Simulation summary

Within HSE06 ΔSCF on r²SCAN+rVV10 geometries, a surface Al atom (bonded to 5 O; 1.5 Å below the adsorbate-free surface's top heavy atom) beside intact adsorbed MoF6 on clean (0001) face of Al2O3 in the alpha phase (adsorption density 0.73 nm⁻²) (remark: its lab check passed, but had no case like this; partly dissociated, with a bond stretched by over 18%; at best metastable, as a reacted form is lower; a bond of the surface opens) is found to have a core-level Al 2p3/2 binding-energy shift (relative to the substrate's own line) of 0.25 eV.
Within HSE06 ΔSCF on r²SCAN+rVV10 geometries, an Al atom (bonded to 3 Cl, and to 2 N and Al of the surface) of intact adsorbed AlCl3 on bare (10-10) face of AlN (adsorption density 1.08 nm⁻²) (remark: its lab check passed, but had no case like this; at best metastable, as a reacted form is lower) is found to have a core-level Al 2p3/2 binding-energy shift (relative to the substrate's own line) of 2.80 eV.